With DFT-r2SCAN, we obtain for Y2SeS in R3m a K_0 of 89 GPa.